Relaxed structures from a DFT study of these cases:
- N on Si's site with added H near the interface of nitrided SiO2 on Si(001)
- N on Si's site near the interface of nitrided SiO2 on Si(001)

They can include metastable forms and reference structures, such as a clean host or a free molecule. Learned potentials proposed many of the starting structures, and made any amorphous part.

A periodic cell (H6N10O79Si168, net moment 2 μB), relaxed in r2SCAN:
263
Lattice="12.1738 0 0 0 12.1738 0 0.1774 0.0424 29.7856" pbc="T T T"
O 0.734 5.765 0.132
O 4.862 9.873 0.169
O 7.221 2.591 0.305
Si 10.703 11.72 0.325
Si 1.626 0.284 0.373
Si 8.768 3.05 0.564
O 1.278 3.406 0.64
Si 4.025 5.384 0.556
Si 10.771 7.889 0.605
Si 6.365 10.386 0.599
Si 5.789 1.914 0.674
Si 8.492 6.996 0.72
Si 3.416 9.291 0.712
Si 0.065 6.336 1.561
Si 9.788 1.255 1.733
Si 1.404 2.207 1.748
Si 10.929 9.882 1.817
Si 4.845 3.663 1.902
Si 8.599 4.967 1.886
Si 3.745 7.298 1.866
Si 7.339 8.648 1.886
Si 6.099 0.04 2.012
Si 2.41 10.932 1.974
Si 11.631 1.841 3.104
Si 10.542 5.44 3.093
Si 1.828 6.757 3.119
Si 8.02 0.62 3.224
Si 6.724 4.327 3.197
Si 5.545 7.925 3.232
Si 9.145 9.286 3.244
Si 3.066 2.971 3.251
Si 0.578 10.308 3.252
Si 4.229 11.644 3.303
Si 9.826 7.322 4.444
Si 12.181 0.028 4.539
Si 7.359 2.479 4.536
Si 11.027 3.646 4.526
Si 2.406 4.882 4.485
Si 6.121 6.108 4.595
Si 1.225 8.503 4.583
Si 4.877 9.759 4.567
Si 3.676 1.246 4.691
Si 8.553 11.024 4.663
Si 5.549 1.865 5.949
Si 9.177 3.083 5.903
Si 0.633 4.276 5.913
Si 4.242 5.489 5.879
Si 7.992 6.718 5.872
Si 11.57 7.911 5.911
Si 3.058 9.135 5.921
Si 6.695 10.378 5.943
Si 1.808 0.623 5.957
Si 10.394 11.617 5.971
Si 6.11 0.025 7.305
Si 9.753 1.27 7.307
Si 1.221 2.467 7.298
Si 4.881 3.691 7.279
Si 8.557 4.908 7.277
Si 12.177 6.096 7.277
Si 3.649 7.301 7.27
Si 7.33 8.526 7.256
Si 10.978 9.74 7.273
Si 2.437 10.954 7.282
Si 3.053 3.07 8.647
Si 6.704 4.309 8.641
Si 1.826 6.704 8.642
Si 5.485 7.91 8.616
Si 9.141 9.147 8.626
Si 0.624 10.319 8.638
Si 4.267 11.586 8.628
Si 7.926 0.634 8.669
Si 11.574 1.869 8.665
Si 10.364 5.523 8.657
Si 3.64 1.227 9.983
Si 7.281 2.467 10.012
Si 10.967 3.707 10.014
Si 2.453 4.901 10.021
Si 6.082 6.12 10.028
Si 9.737 7.348 10.028
Si 1.213 8.506 10.03
Si 4.856 9.742 9.97
Si 8.535 10.953 9.998
Si 12.172 12.154 9.954
Si 1.816 0.555 11.308
Si 9.132 3.089 11.341
Si 6.687 10.325 11.319
Si 10.375 11.554 11.338
Si 5.422 1.863 11.368
Si 0.628 4.289 11.375
Si 4.258 5.529 11.421
Si 7.906 6.728 11.388
Si 11.553 7.96 11.417
Si 3.039 9.134 11.37
Si 9.789 1.243 12.625
Si 1.209 2.373 12.621
Si 6.04 12.149 12.628
Si 8.487 4.878 12.733
Si 2.37 10.93 12.742
Si 4.815 3.685 12.783
Si 12.148 6.104 12.751
Si 3.679 7.378 12.809
Si 7.283 8.544 12.759
Si 10.973 9.806 12.813
Si 7.912 0.641 13.847
Si 11.594 1.847 14.036
Si 1.71 7.02 14.021
Si 4.258 11.435 14.012
Si 2.951 2.935 14.061
Si 6.681 4.235 14.123
Si 10.316 5.451 14.098
Si 9.103 9.188 14.104
Si 5.517 7.931 14.225
Si 0.581 10.484 14.263
H 1.687 4.81 14.727
N 2.027 3.947 15.164
Si 3.785 1.115 15.293
Si 7.367 2.348 15.341
Si 8.515 11.141 15.315
Si 10.892 3.588 15.393
Si 9.671 7.284 15.379
Si 6.012 5.977 15.534
Si 12.233 0.226 15.633
Si 1.116 8.623 15.627
Si 4.918 9.798 15.606
Si 5.733 1.253 16.596
Si 10.111 0.044 16.698
Si 9.312 2.432 16.661
Si 6.598 11.197 16.703
Si 2.073 0.977 16.826
Si 7.819 6.908 16.751
Si 11.292 8.102 16.836
Si 2.285 4.073 16.857
Si 3.135 8.763 16.873
H 10.705 9.469 16.924
Si 4.125 5.645 16.998
O 3.47 7.162 17.032
O 7.181 8.445 17.034
O 2.181 2.526 17.428
O 1.148 4.899 17.725
H 5.486 1.836 17.945
O 2.423 12.104 18.043
O 8.933 3.245 18.08
N 9.962 11.36 18.237
O 0.437 10.494 18.353
N 7.185 10.784 18.364
O 4.654 5.433 18.525
Si 7.04 9.081 18.536
N 3.002 9.408 18.51
Si 1.975 10.76 18.838
Si 8.422 6.668 19.041
O 5.576 8.694 19.078
Si 8.473 11.665 19.097
Si 11.218 7.468 19.16
Si 11.215 10.582 19.18
O 8.181 1.095 19.282
Si 0.984 5.236 19.318
O 8.172 8.277 19.395
Si 8.371 2.701 19.503
O 0.494 6.782 19.508
N 10 6.203 19.608
O 7.214 5.854 19.717
Si 4.102 8.77 19.711
O 6.918 3.291 19.97
O 11.958 4.334 19.961
O 2.44 5.028 20.02
Si 3.935 5.684 19.955
N 11.012 9.007 20.015
O 3.747 7.271 20.226
O 1.952 11.013 20.436
O 11.358 11.699 20.368
Si 10.483 4.762 20.556
O 8.775 11.151 20.611
N 9.466 3.288 20.735
Si 6.6 4.724 20.68
O 5.009 4.95 20.93
O 4.124 9.762 20.996
Si 10.113 11.668 21.408
Si 2.932 10.635 21.667
Si 10.792 9.005 21.755
O 9.864 0.895 22.076
O 7.43 4.931 22.06
O 10.705 5.29 22.094
O 9.496 8.167 22.238
Si 9.351 2.406 22.269
O 3.438 12.021 22.322
O 10.522 10.483 22.402
O 12.112 8.484 22.543
O 2.229 9.723 22.79
O 7.886 2.244 22.993
O 5.852 0.55 23.059
O 10.416 3.02 23.3
Si 11.069 4.483 23.455
O 5.514 5.59 23.546
Si 7.113 5.643 23.472
Si 4.322 0.358 23.562
O 0.496 4.388 23.593
O 7.545 7.198 23.599
Si 0.986 9.117 23.608
Si 8.832 8.181 23.73
Si 7.014 1.25 23.954
O 2.948 5.243 24.021
O 3.879 1.803 24.178
O 8.437 9.663 24.284
O 7.941 0.082 24.531
O 0.383 10.287 24.536
O 7.805 4.764 24.637
O 1.437 7.92 24.594
Si 1.619 4.63 24.715
Si 4.41 5.451 24.681
H 9.788 7.604 24.667
O 4.205 11.411 24.729
O 10.403 5.09 24.797
Si 8.758 11.014 25.136
O 10.313 11.472 25.082
O 6.227 1.977 25.218
Si 4.671 2.476 25.455
O 4.702 4.097 25.526
O 1.921 3.293 25.56
Si 9.073 4.666 25.638
O 4.509 6.805 25.558
Si 11.69 10.931 25.723
O 1.101 5.647 25.836
O 5.407 9.396 25.89
Si 0.922 7.221 25.961
Si 4.391 10.653 26.129
O 9.189 3.175 26.253
O 11.532 7.437 26.264
Si 5.306 7.875 26.481
O 0.387 12.063 26.475
O 3.007 9.99 26.678
O 8.369 10.789 26.689
O 8.855 5.698 26.845
O 6.785 7.337 26.774
N 3.811 2.05 26.913
O 11.297 9.893 26.89
Si 2.322 2.931 27.087
O 1.76 7.749 27.225
O 4.867 11.74 27.249
O 9.239 8.24 27.27
Si 10.841 8.426 27.333
O 10.834 1.486 27.501
Si 8.2 7.021 27.474
Si 9.444 2.282 27.589
O 1.192 2.01 27.744
Si 2.904 8.742 27.723
Si 12.278 0.836 27.763
N 8.262 1.076 27.828
H 7.299 1.386 27.778
O 4.355 7.998 27.794
Si 4.229 0.837 28.054
O 2.347 4.248 28.056
Si 8.451 11.572 28.107
O 9.555 3.321 28.846
O 11.37 8.13 28.817
O 9.869 11.332 28.883
O 2.965 0.405 28.979
O 5.369 1.461 29.017
O 7.957 6.785 29.041
O 7.297 10.891 29.019
H 5.107 5.618 29.176
O 2.569 9.212 29.219
N 0.228 0.092 29.343
Si 2.085 4.7 29.611

A periodic cell (H6N10O79Si168, charge -2), relaxed in r2SCAN:
263
Lattice="12.1738 0 0 0 12.1738 0 0.1774 0.0424 29.7856" pbc="T T T"
O 0.737 5.754 0.139
O 4.865 9.852 0.167
O 7.219 2.586 0.305
Si 10.7 11.719 0.336
Si 1.622 0.282 0.38
Si 8.766 3.045 0.572
O 1.288 3.39 0.632
Si 4.028 5.376 0.565
Si 10.773 7.879 0.605
Si 6.364 10.368 0.613
Si 5.786 1.911 0.68
Si 8.493 6.993 0.73
Si 3.419 9.277 0.722
Si 0.068 6.33 1.571
Si 9.79 1.252 1.743
Si 1.408 2.202 1.759
Si 10.937 9.875 1.816
Si 4.851 3.658 1.914
Si 8.605 4.963 1.893
Si 3.75 7.289 1.879
Si 7.345 8.64 1.903
Si 6.103 0.033 2.013
Si 2.418 10.927 1.974
Si 11.638 1.838 3.113
Si 10.55 5.436 3.104
Si 1.831 6.75 3.131
Si 8.023 0.613 3.232
Si 6.734 4.322 3.209
Si 5.552 7.915 3.248
Si 3.072 2.966 3.261
Si 9.158 9.281 3.254
Si 0.587 10.302 3.255
Si 4.237 11.637 3.311
Si 12.198 0.023 4.547
Si 7.371 2.473 4.548
Si 11.041 3.643 4.539
Si 2.417 4.877 4.499
Si 9.844 7.322 4.46
Si 6.135 6.101 4.612
Si 1.237 8.501 4.593
Si 4.889 9.753 4.581
Si 3.688 1.24 4.701
Si 8.568 11.021 4.674
Si 9.194 3.075 5.915
Si 0.647 4.272 5.93
Si 4.255 5.483 5.894
Si 8.012 6.713 5.886
Si 11.589 7.911 5.932
Si 3.069 9.131 5.934
Si 1.823 0.619 5.972
Si 5.562 1.859 5.961
Si 6.713 10.369 5.956
Si 10.414 11.612 5.98
Si 6.126 0.018 7.315
Si 9.782 1.263 7.319
Si 1.241 2.464 7.317
Si 4.893 3.683 7.294
Si 8.582 4.902 7.292
Si 12.2 6.094 7.297
Si 3.663 7.297 7.284
Si 7.357 8.52 7.276
Si 11.005 9.747 7.298
Si 2.456 10.951 7.3
Si 6.723 4.306 8.646
Si 5.503 7.905 8.625
Si 4.288 11.58 8.647
Si 7.952 0.62 8.668
Si 11.597 1.867 8.69
Si 3.071 3.068 8.672
Si 10.392 5.511 8.678
Si 1.849 6.697 8.668
Si 9.174 9.132 8.652
Si 0.651 10.332 8.672
Si 3.662 1.22 10.004
Si 7.308 2.455 9.999
Si 11.014 3.706 10.046
Si 6.087 6.112 10.034
Si 1.239 8.509 10.048
Si 4.876 9.733 9.988
Si 8.558 10.945 10.011
Si 12.223 12.178 10.003
Si 2.477 4.896 10.059
Si 9.787 7.333 10.059
Si 9.147 3.092 11.327
Si 6.709 10.32 11.34
Si 10.403 11.546 11.345
Si 1.855 0.613 11.389
Si 5.458 1.87 11.361
Si 0.661 4.289 11.437
Si 7.916 6.731 11.374
Si 3.068 9.115 11.392
Si 4.285 5.529 11.459
Si 11.617 7.905 11.459
Si 9.812 1.247 12.609
Si 6.055 12.156 12.631
Si 8.47 4.881 12.709
Si 2.401 10.925 12.746
Si 1.363 2.455 12.756
Si 4.813 3.645 12.794
Si 3.62 7.357 12.849
Si 7.293 8.525 12.777
Si 10.997 9.77 12.796
Si 0.113 6.109 12.852
Si 7.94 0.65 13.838
Si 11.652 1.8 13.983
Si 10.317 5.443 14.012
Si 4.267 11.478 14.032
Si 6.674 4.236 14.111
Si 9.133 9.159 14.105
Si 5.495 7.91 14.207
Si 0.61 10.38 14.241
Si 3.024 3.216 14.271
Si 1.95 6.55 14.317
Si 3.797 1.209 15.251
Si 7.436 2.37 15.338
Si 11.066 3.627 15.304
Si 8.536 11.132 15.29
Si 9.667 7.229 15.383
Si 5.87 5.928 15.536
Si 1.172 8.476 15.534
Si 12.239 0.131 15.554
Si 4.925 9.808 15.569
N 0.304 4.4 15.929
H 12.223 5.354 16.168
Si 5.757 1.268 16.559
Si 9.43 2.465 16.624
Si 10.137 0.039 16.662
Si 2.017 0.979 16.724
Si 1.826 4.112 16.736
Si 7.749 6.874 16.698
Si 6.606 11.209 16.653
Si 3.767 5.639 16.839
Si 11.343 8.043 16.835
Si 3.126 8.812 16.839
O 7.161 8.43 17
H 10.759 9.41 16.952
O 3.563 7.265 17.135
O 1.802 2.52 17.258
H 5.558 1.814 17.932
O 2.377 12.169 18.005
O 9.041 3.24 18.077
O 1.335 4.93 18.128
N 9.983 11.366 18.219
N 7.21 10.795 18.315
O 4.206 5.201 18.401
O 0.44 10.499 18.361
Si 7.053 9.093 18.488
N 3.016 9.483 18.478
Si 1.98 10.817 18.801
Si 8.42 6.673 18.977
O 5.604 8.759 19.087
Si 8.486 11.671 19.054
Si 11.224 7.456 19.197
Si 11.217 10.589 19.17
O 8.206 1.103 19.269
O 8.194 8.285 19.339
Si 8.408 2.706 19.468
Si 1.003 5.266 19.639
O 7.178 5.895 19.648
N 9.974 6.196 19.625
Si 4.102 8.777 19.646
O 0.448 6.808 19.747
O 6.948 3.314 19.89
Si 3.847 5.644 19.912
N 10.99 9.022 20.017
O 3.78 7.258 20.098
O 11.945 4.355 20.211
O 1.964 11.075 20.407
O 11.35 11.703 20.372
O 2.399 5.112 20.457
Si 6.597 4.741 20.592
Si 10.427 4.794 20.631
O 8.763 11.159 20.582
N 9.444 3.292 20.758
O 5.017 4.951 20.813
O 4.083 9.716 20.987
Si 10.091 11.672 21.389
Si 2.915 10.63 21.629
Si 10.754 9.018 21.742
O 7.408 4.945 21.995
O 9.837 0.889 22.084
O 10.553 5.331 22.19
O 9.45 8.184 22.222
Si 9.335 2.403 22.27
O 3.446 11.998 22.317
O 10.484 10.493 22.401
O 12.05 8.483 22.57
O 2.17 9.748 22.756
O 7.872 2.241 23.014
O 5.847 0.536 23.072
O 10.397 3.009 23.317
Si 7.094 5.632 23.415
Si 11.02 4.485 23.489
O 5.495 5.546 23.507
Si 4.312 0.346 23.556
O 0.455 4.418 23.593
O 7.496 7.195 23.575
Si 0.953 9.125 23.591
Si 8.793 8.168 23.709
Si 7.005 1.243 23.965
O 2.929 5.242 24.009
O 3.866 1.794 24.17
O 8.412 9.645 24.299
O 7.921 0.072 24.555
O 7.804 4.764 24.586
H 9.74 7.566 24.642
O 1.436 7.932 24.575
O 0.37 10.282 24.553
Si 1.596 4.641 24.701
Si 4.399 5.44 24.65
O 4.185 11.413 24.738
O 10.399 5.047 24.875
Si 8.74 10.998 25.144
O 10.294 11.459 25.092
O 6.209 1.972 25.226
Si 4.653 2.472 25.446
O 4.683 4.094 25.513
O 4.52 6.802 25.518
O 1.897 3.303 25.551
Si 9.025 4.644 25.642
Si 11.672 10.923 25.733
O 1.104 5.662 25.832
Si 0.914 7.236 25.938
O 5.388 9.399 25.891
Si 4.379 10.661 26.137
O 11.521 7.447 26.233
O 9.11 3.15 26.262
Si 5.288 7.871 26.465
O 0.367 12.059 26.484
O 2.998 10.003 26.699
O 8.361 10.77 26.701
O 6.766 7.349 26.784
N 3.791 2.052 26.905
O 8.783 5.667 26.852
O 11.279 9.888 26.905
Si 2.303 2.937 27.077
O 1.731 7.772 27.213
O 9.231 8.213 27.255
Si 10.831 8.411 27.326
O 4.862 11.751 27.253
O 10.814 1.485 27.493
Si 8.176 7.012 27.48
Si 9.415 2.268 27.595
O 1.169 2.017 27.73
Si 2.889 8.742 27.725
Si 12.26 0.839 27.767
N 8.245 1.054 27.844
H 7.28 1.358 27.793
O 4.327 7.975 27.77
Si 4.217 0.848 28.055
O 2.338 4.25 28.052
Si 8.446 11.552 28.118
O 9.544 3.311 28.846
O 11.359 8.095 28.805
O 9.867 11.327 28.89
O 2.952 0.413 28.973
O 5.356 1.476 29.016
O 7.296 10.862 29.026
O 7.947 6.792 29.05
H 5.104 5.613 29.18
O 2.568 9.192 29.229
N 0.221 0.099 29.346
Si 2.088 4.692 29.614

A periodic cell (H6N10O79Si168, charge -1, net moment 1 μB), relaxed in r2SCAN:
263
Lattice="12.1738 0 0 0 12.1738 0 0.1774 0.0424 29.7856" pbc="T T T"
O 0.735 5.755 0.133
O 4.864 9.848 0.167
O 7.217 2.587 0.306
Si 10.7 11.714 0.332
Si 1.621 0.279 0.374
Si 8.766 3.041 0.57
O 1.284 3.393 0.633
Si 4.026 5.373 0.556
Si 10.77 7.876 0.594
Si 6.363 10.363 0.608
Si 5.785 1.91 0.675
Si 8.488 6.995 0.725
Si 3.417 9.275 0.718
Si 0.065 6.329 1.563
Si 9.79 1.247 1.739
Si 1.407 2.2 1.751
Si 10.937 9.869 1.81
Si 4.848 3.656 1.907
Si 8.602 4.962 1.886
Si 3.748 7.284 1.872
Si 7.343 8.638 1.903
Si 6.102 0.03 2.006
Si 2.417 10.925 1.969
Si 11.638 1.833 3.105
Si 10.548 5.432 3.095
Si 1.83 6.746 3.123
Si 8.022 0.608 3.224
Si 6.731 4.317 3.202
Si 5.549 7.91 3.241
Si 9.158 9.277 3.248
Si 0.587 10.296 3.247
Si 3.071 2.962 3.254
Si 4.236 11.633 3.302
Si 12.198 0.017 4.536
Si 7.368 2.467 4.539
Si 11.039 3.638 4.528
Si 2.414 4.873 4.49
Si 9.841 7.317 4.45
Si 6.133 6.097 4.603
Si 1.235 8.496 4.585
Si 4.886 9.749 4.57
Si 3.688 1.236 4.692
Si 8.567 11.016 4.665
Si 9.193 3.068 5.903
Si 0.644 4.266 5.919
Si 4.253 5.477 5.884
Si 8.009 6.709 5.875
Si 11.586 7.906 5.921
Si 3.068 9.126 5.923
Si 6.71 10.366 5.942
Si 1.822 0.612 5.96
Si 5.56 1.851 5.953
Si 10.415 11.604 5.967
Si 9.781 1.252 7.302
Si 1.238 2.457 7.304
Si 4.893 3.678 7.282
Si 8.579 4.896 7.275
Si 12.197 6.089 7.284
Si 3.663 7.293 7.271
Si 7.352 8.518 7.26
Si 11.002 9.74 7.287
Si 2.455 10.945 7.288
Si 6.124 12.182 7.307
Si 6.726 4.297 8.631
Si 5.503 7.902 8.612
Si 9.165 9.135 8.635
Si 4.283 11.568 8.639
Si 7.955 0.609 8.653
Si 11.594 1.855 8.672
Si 3.071 3.058 8.656
Si 10.386 5.505 8.661
Si 1.848 6.692 8.651
Si 0.649 10.327 8.658
Si 3.664 1.212 9.992
Si 7.318 2.444 9.978
Si 11.001 3.694 10.021
Si 2.475 4.89 10.035
Si 6.095 6.109 10.014
Si 9.763 7.33 10.032
Si 1.238 8.502 10.031
Si 4.878 9.722 9.985
Si 8.554 10.941 10.007
Si 12.219 12.169 9.99
Si 5.477 1.849 11.332
Si 9.146 3.084 11.319
Si 6.708 10.311 11.341
Si 10.4 11.549 11.338
Si 1.853 0.603 11.369
Si 0.657 4.261 11.396
Si 4.297 5.5 11.423
Si 7.912 6.725 11.372
Si 11.588 7.929 11.415
Si 3.059 9.112 11.387
Si 9.818 1.25 12.61
Si 6.062 12.151 12.629
Si 1.361 2.446 12.733
Si 8.459 4.869 12.702
Si 2.406 10.926 12.745
Si 4.846 3.624 12.75
Si 12.184 6.079 12.758
Si 3.674 7.334 12.818
Si 7.289 8.516 12.78
Si 10.982 9.772 12.79
Si 7.946 0.649 13.837
Si 11.659 1.812 13.983
Si 10.289 5.432 14.021
Si 4.267 11.494 14.035
Si 6.674 4.226 14.112
Si 1.795 6.764 14.116
Si 9.125 9.163 14.112
Si 3.048 3.231 14.193
Si 5.501 7.903 14.236
Si 0.6 10.4 14.223
Si 3.807 1.245 15.244
Si 7.453 2.37 15.339
Si 11.09 3.642 15.317
Si 8.535 11.138 15.298
Si 9.665 7.232 15.383
Si 12.239 0.145 15.558
Si 5.896 5.916 15.56
Si 1.135 8.524 15.585
Si 4.918 9.814 15.58
N 0.335 4.444 15.924
H 12.245 5.402 16.144
Si 5.767 1.281 16.563
Si 9.444 2.48 16.639
Si 10.139 0.046 16.672
Si 2.027 0.993 16.712
Si 7.766 6.878 16.724
Si 6.607 11.216 16.665
Si 1.801 4.148 16.813
Si 3.128 8.796 16.846
Si 3.826 5.604 16.917
Si 11.314 8.041 16.863
O 7.174 8.435 17.005
H 10.732 9.409 16.963
O 3.498 7.217 17.081
O 1.825 2.546 17.244
H 5.556 1.833 17.931
O 2.387 12.165 17.979
O 9.042 3.251 18.087
O 1.314 4.936 18.189
N 9.983 11.374 18.223
N 7.21 10.802 18.323
O 0.439 10.507 18.355
O 4.226 5.198 18.468
Si 7.054 9.101 18.494
N 3.008 9.468 18.477
Si 1.982 10.821 18.793
Si 8.416 6.682 19.008
O 5.592 8.757 19.062
Si 8.488 11.682 19.064
Si 11.217 7.467 19.23
Si 11.219 10.6 19.178
O 8.206 1.114 19.267
O 8.186 8.295 19.356
Si 8.409 2.717 19.482
Si 0.995 5.287 19.705
O 7.166 5.903 19.662
N 9.971 6.207 19.652
Si 4.104 8.791 19.658
O 0.446 6.829 19.78
O 6.947 3.326 19.899
Si 3.853 5.656 19.979
N 10.988 9.037 20.024
O 3.783 7.271 20.114
O 11.941 4.375 20.265
O 1.976 11.089 20.393
O 11.356 11.716 20.375
O 2.399 5.131 20.505
Si 6.604 4.747 20.62
O 8.77 11.171 20.588
Si 10.414 4.807 20.67
N 9.441 3.303 20.772
O 5.025 4.961 20.863
O 4.092 9.742 20.981
Si 10.099 11.686 21.398
Si 2.917 10.65 21.628
Si 10.754 9.031 21.755
O 7.426 4.955 22.01
O 9.842 0.904 22.085
O 10.53 5.346 22.224
O 9.447 8.198 22.222
Si 9.333 2.412 22.288
O 3.443 12.016 22.314
O 10.493 10.507 22.407
O 12.053 8.489 22.569
O 2.168 9.755 22.739
O 7.869 2.247 23.02
O 5.846 0.541 23.074
O 10.396 3.018 23.331
Si 7.104 5.637 23.434
Si 11.018 4.493 23.515
O 5.507 5.546 23.52
Si 4.31 0.356 23.56
O 0.454 4.432 23.592
O 7.502 7.2 23.583
Si 0.959 9.132 23.59
Si 8.798 8.175 23.715
Si 7.002 1.246 23.973
O 2.937 5.234 24
O 3.867 1.805 24.17
O 8.417 9.653 24.298
O 0.375 10.289 24.548
O 7.923 0.076 24.557
O 7.817 4.766 24.597
H 9.753 7.571 24.637
O 1.446 7.938 24.569
Si 1.601 4.643 24.699
Si 4.4 5.442 24.656
O 4.177 11.417 24.733
O 10.409 5.043 24.907
Si 8.745 11.003 25.146
O 10.299 11.465 25.089
O 6.207 1.975 25.232
Si 4.652 2.477 25.451
O 1.892 3.302 25.548
O 4.682 4.099 25.523
O 4.511 6.809 25.515
Si 9.028 4.639 25.663
Si 11.675 10.926 25.731
O 1.122 5.669 25.829
Si 0.922 7.241 25.933
O 5.385 9.403 25.883
Si 4.378 10.665 26.133
O 11.527 7.448 26.222
O 9.107 3.141 26.267
Si 5.287 7.876 26.459
O 0.373 12.056 26.483
O 2.998 10.01 26.698
O 8.366 10.769 26.7
O 6.764 7.35 26.772
N 3.786 2.053 26.905
O 8.774 5.658 26.874
O 11.278 9.886 26.897
Si 2.297 2.937 27.074
O 1.731 7.78 27.21
O 9.232 8.207 27.241
O 4.865 11.754 27.246
Si 10.832 8.408 27.315
O 10.81 1.472 27.491
Si 8.17 7.015 27.479
Si 9.414 2.259 27.599
O 1.165 2.018 27.732
Si 2.89 8.748 27.722
Si 12.26 0.836 27.765
H 7.277 1.353 27.804
O 4.329 7.983 27.768
N 8.242 1.048 27.854
O 2.333 4.25 28.048
Si 4.216 0.847 28.05
Si 8.445 11.546 28.119
O 9.549 3.304 28.849
O 11.355 8.092 28.797
O 9.866 11.318 28.892
O 2.952 0.408 28.97
O 5.354 1.475 29.013
O 7.932 6.812 29.05
O 7.296 10.851 29.022
H 5.105 5.612 29.174
O 2.566 9.194 29.227
N 0.221 0.095 29.344
Si 2.084 4.692 29.609
